NH adsorbed on Al/Co-terminated CoAl(110) precovered with 6.6 AlCl per nm², 0.91 nm² cell by optB88-vdW//rev-vdW-DF2 (remark: the same calculation in rev-vdW-DF2 missed its lab check on clean surfaces) → formation energy ΔEf with respect to gaseous NH3 and H2 -0.24 eV, adsorption energy difference from the bare surface (positive if weaker) 0.31 eV
H-covered rutile SnO2(110) at 1.6 H/nm², starting from the bare surface, 1.29 nm² cell by r2SCAN+rVV10 (remark: electrons probably enter the slab's conduction band, so it's sensitive to the cell and method; sensitive to the slab's thickness) → initial mean Bader charge of surface O later bonded to 1 added H -1.22 e, post-modification mean Bader charge of surface O bound to 1 added H -1.27 e, mean O–Sn back-bond length before modification, for back bonds that stay intact, surface O bonded to 1 of the added H 1.978 angstrom, post-modification average O–Sn back-bond distance (unbroken bonds) at surface O sites with 1 added H 2.117 angstrom
zircon (ZrSiO4), Li on the Zr site by r2SCAN → unpaired-electron count n_unp at a net charge of 0 1, unpaired-electron count n_unp at a net charge of -1 0.0, unpaired-electron count n_unp at a net charge of -2 1, unpaired-electron count n_unp at a net charge of -3 0.0, μ_Li in the PAW sphere at defect charge state q = 0 0.00 μB
WF6 adsorbed at the bare WC(0001) surface terminated by W atoms, coverage 1.14 per nm², reacted: split into WF4 (on W) and 2 × F (on W), 2 W-F bonds opened by rev-vdW-DF2 (remark: the same calculation in r2SCAN+rVV10 missed its lab check; other products may be lower) → reactive adsorption energy E_ads vs. gas-phase adsorbate (more negative = stronger binding) -2.97 eV
amorphous oxide with a metal composition of In:Ga:Zn = 1:4:1, H atom (of a hydroxyl; nearest O at 0.965 and 2.16 Å; its O has In at 2.08 Å (which has 5 O), Ga at 2.13 Å (5 O), In at 2.36 Å (6 O)) at interstitial H (charge -1; as a hydroxyl; nearest metals Ga at 2.5 Å, Ga at 2.7 Å, In at 2.7 Å, In at 2.7 Å and Zn at 2.8 Å) by r2SCAN (remark: such values missed their lab check, which had only other elements; a learned potential made the glass; metals trap two of the electrons, and in HSE06 such forms are almost never as stable as charge +1; includes a lasting rearrangement of the glass) → ²H quadrupolar coupling constant (C_Q) 0.296 MHz, EFG asymmetry parameter η 0.03
atomic fluorine adsorbed on the Co–Si-terminated (100) surface of CoSi, 1.3 F atoms/nm², most stable site by BEEF-vdW on rescaled rev-vdW-DF2 geometries (remark: the same calculation in rev-vdW-DF2 missed its lab check on pure metals; the clean slab may be magnetic) → E_ads of F vs. HF(g) − ½ H2(g), negative if exothermic -1.17 eV
non-crystalline SiOₓ of composition x = 1.75 (Si40O70 cell), reaction Si-O + HCl → Si-Cl + H-O of one molecule with one Si-O bond, at one 1.64 Å bond picked for a low product, with the attacked Si bonded to 3 O and 1 Si, and the leaving O to 2 Si at an angle of 139° to the bond, at the transition state by r2SCAN+rVV10 (remark: the glass is a bond-switching model) → Bader atomic charge Q of the attacked silicon centre 2.21 e, Bader effective charge of the departing O atom -1.53 e, partial charge (Bader) on the molecule's Cl -0.67 e, Bader charge on the transferred H atom 0.61 e
TaBr5 adsorbate on Si-terminated TaSi2(10-12) bearing 6.5 I atoms nm⁻², 1.53 nm² cell by optB88-vdW//rev-vdW-DF2 (remark: the same calculation in rev-vdW-DF2 missed its lab check on clean surfaces; the surface itself rearranges; an adsorbed state may be short-lived; the search may have missed a lower arrangement of the layer; the clean surface was searched harder than the layer; it binds differently on the clean surface) → adsorption energy difference from the bare surface (positive if weaker) 1.23 eV
P-4m2 phase of GaAlAs2 in which cadmium substitutes for 12.5% of the gallium atoms (1.4×10²¹ dopants per cm³), ordered alloy, periodic array of neutral dopants, at the undoped r2SCAN lattice, no spin-orbit coupling by HSE06 on r2SCAN geometries (remark: this method missed its lab check) → absorption-edge blueshift of the pristine host in the rigid-band approximation (RBA) at equivalent hole doping 0.389 eV, Drude effective mass for an equal density of holes in the rigid bands of the undoped host 0.494 mₑ, unscreened plasma energy of the undoped host in the rigid-band approximation at the same hole concentration 1.95 eV
α-quartz silicon dioxide in P3221, Na–B complex (Na_i–B_Si), charge +1, spin 1/2, about C1 symmetry, nucleus: O with 1 Si at 1.67 Å and 1 Na at 2.26 Å, with the most spin by r2SCAN on HSE06 geometries (remark: not fully relaxed) → ¹⁷O quadrupole coupling constant -14.6 MHz, N↑ − N↓ in the atom's Voronoi cell 0.863 electrons
Cl-precovered Ru(0001) (5.9 Cl per nm²) with adsorbed NH3, 1.02 nm² cell by RPBE//rev-vdW-DF2 (remark: the same calculation in rev-vdW-DF2 missed its lab check on clean surfaces) → energy of adsorption (negative = exothermic) -0.87 eV, adsorption energy difference from the bare surface (positive if weaker) -0.23 eV
non-crystalline Ga-Zn oxide of metal composition Ga:Zn = 2:1, Ga atom (bonded to 4 O; 3.32 Å from the defect) at an O vacancy holding one H (charge +1; as H on metal; the missing O was bonded to 3 Ga; nearest metals Ga at 1.6 Å, Ga at 2.7 Å, Ga at 3.2 Å, Ga at 3.4 Å and Zn at 3.4 Å) by r2SCAN (remark: such values missed their lab check; a learned potential made the glass) → ⁷¹Ga quadrupolar coupling constant C_Q -28.6 MHz, EFG asymmetry parameter η 0.48